With DFT (PBE), we obtain for the AlB2-type BaGa₂(101̄1) surface an E_vac − EF of 3.0 eV. With r2SCAN+rVV10, we obtain for NaBi5Re2O16 [P-1] a calculated density of 7.92 g/cc, a formation energy ΔEcp relative to the most competing phases of 88 meV per atom and a cohesive energy per atom of 4.63 eV atom⁻¹. With r2SCAN+rVV10, we obtain for monoclinic KBi₂CuTe₄ (potassium bismuth copper telluride) [P2/m, no. 10] a calculated smallest direct gap of 0.93 eV. With band alignment in G0W0 (on r2SCAN's bands), we obtain for the (0001) surface of Tl2TiTeO6 [R3] an IP (G0W0) of 5.89 eV and an EA (G0W0, most stable surface) of 2.93 eV. Calculations on trigonal Ti₅Si₂C₄ [P3̄m1, no. 164] (no spin) with r2SCAN meta-GGA yield an enthalpy of formation of -0.7 eV atom⁻¹. With r2SCAN+rVV10, we obtain for trigonal La₃CO₂ [P3̄m1, no. 164] a calculated density of 6.92 g/cc, a formation energy ΔEcp relative to the most competing phases of 40 meV per atom, a cohesive energy per atom of 6.53 eV atom⁻¹ and a density of states at the Fermi energy of 0.24 per eV per atom. Calculations on Tl3VSe4 [I-43m] with r2SCAN+rVV10 yield a calculated density of 7.05 g/cc, a formation energy ΔEcp relative to the most competing phases of -48 meV per atom and a cohesive energy per atom of 3.48 eV atom⁻¹. With DFT (PBE), we obtain for the orthorhombic ZrSiTe(010) surface [Cmcm, no. 63] an E_vac − EF of 4.7 eV.